{"compound": "scandium platinum arsenide (ScPt5As)", "space_group": "P4/mmm", "method": "DFT (r2SCAN)", "density of states within about 0.2 eV of the Fermi level [states/eV per atom]": 0.226, "shear modulus (Hill average) [GPa]": 76.22, "Young's modulus (Hill average) [GPa]": 203.7, "elastic constant C11 [GPa]": 295.8, "elastic constant C12 [GPa]": 173.1, "elastic constant C13 [GPa]": 159.9}
{"compound": "intermetallic NbPt8", "space_group": "I4/mmm", "method": "GFN1-xTB (tight binding)", "volume [Å³/atom]": 16.9}
{"compound": "gold manganese selenide (Au4MnSe4)", "space_group": "I-42m", "method": "DFT (r2SCAN)", "volume [Å³/atom]": 23.8}
{"compound": "intermetallic Ir7RhNi2", "space_group": "P3m1", "method": "PET-OMat-S (machine-learned potential)", "lowest optical phonon at the zone centre (negative if imaginary) [cm⁻¹]": 28.62}